DFT results

PBEsol gives the (10-11) surface of Ti3In2 (R-3m) (11.7 Å film) a net moment of 0.15 μB per atom.
r²SCAN+D3(BJ) predicts that a free-standing 2D crystal of MnRuSe<sub>2</sub> (P-4m2, tetragonal) (2 ML) (remark: doubtful) has a net moment of 0.51 μB per atom.
r²SCAN gives the (100) surface plane of Sc<sub>2</sub>MnRh<sub>3</sub> (Cmmm, orthorhombic) (4.4 Å thick) a net moment of 0.77 μB per atom.
HSE06 predicts that Mg<sub>4</sub>CuO<sub>5</sub> (I4/m, tetragonal) has a net moment of 0.10 μB per atom.
vdW-DF-cx predicts that a (100) thin film of Pt<sub>5</sub>Ag<sub>6</sub> (~9 Å thick ({211} of the parent cubic lattice), outermost Pt replaced by Ni) has a net moment of 0.11 μB per atom.
HISS predicts that the (110) surface of Fe2PtPdNi2 (P4/mmm) (7.4 Å film) has a net moment of 1.51 μB per atom.
HSE06 gives the (10-10) surface plane of Co<sub>3</sub>Ni (P6<sub>3</sub>/mmc, hexagonal) (8.5 Å thick) (remark: doubtful: the cells may be in different spin or electronic states, so their differences needn't come from the stated change) a net moment of 1.60 μB per atom.
r²SCAN predicts that the (010) surface plane of Co<sub>6</sub>Ga<sub>5</sub>Ge (Cmmm, orthorhombic) (12.1 Å thick) has a net moment of 0.30 μB per atom.
MS-PBEl gives europium (P6<sub>3</sub>/mmc, hexagonal) a net moment of 8.09 μB per atom.
optPBE-vdW predicts that YScCuS<sub>2</sub>Te<sub>2</sub>O<sub>14</sub> (P1, triclinic) has a net moment of 0.05 μB per atom.
TASK predicts that a free-standing 2D crystal of FeWO<sub>4</sub>Cl (P4/nmm, tetragonal) (2 ML) (remark: not the ground state) has a net moment of 0.71 μB per atom.
PBEsol predicts that the (100) surface plane of ZrCo<sub>2</sub>P<sub>2</sub> (I4/mmm, tetragonal) (5.5 Å thick) has a net moment of 0.00 μB per atom.
HSE06 gives the (100) surface plane of SrLaNiO<sub>4</sub> (I4mm, tetragonal) (3.8 Å thick) a net moment of 0.14 μB per atom.
LDA predicts that the (10-10) surface plane of CrRu<sub>2</sub> (P6<sub>3</sub>/mmc, hexagonal) (14.2 Å thick) has a net moment of 0.14 μB per atom.
GAM predicts that a sheet of MnPt3O8 (R-3m) (2 layers) (remark: not the ground state) has a net moment of 0.25 μB per atom.
vdW-DF-cx predicts that the (110) surface plane of RhNiCuZn (F-43m, cubic) (6.1 Å thick) (remark: doubtful: the smearing may have much effect on the result) has a net moment of 0.02 μB per atom.
TASK predicts that DyTlSe<sub>2</sub> (R-3m, rhombohedral) has a net moment of 1.25 μB per atom.
LDA+SOC predicts that a (0001) thin film of HfTa<sub>2</sub>Nb<sub>2</sub> (thickness: approx. 10 Å, indexing: ordered cell, substitution: V for outermost Ta) has a net moment of 0.25 μB per atom.
r²SCAN gives the (010) surface plane of Ca<sub>2</sub>NiWO<sub>6</sub> (P2<sub>1</sub>/c, monoclinic) (8.3 Å thick) a net moment of 0.20 μB per atom.
v2-sregTM gives VSn<sub>2</sub>TaSe<sub>8</sub> (P2/m, monoclinic) a net moment of 0.10 μB per atom.
r²SCAN predicts that FePd<sub>4</sub>Ni<sub>7</sub> (P2/m, monoclinic) has a net moment of 0.83 μB per atom.
rVV10 gives a sheet of NpSe3 (P21/m) (2 layers) a net moment of 0.75 μB per atom.
r²SCAN gives a (100) film of MnAu3 (about 8 Å thick, with Pd for the outermost Au) a net moment of 1.19 μB per atom.
HSE06 predicts that BaSrNiO<sub>4</sub> (Cmcm, orthorhombic) has a net moment of 0.01 μB per atom.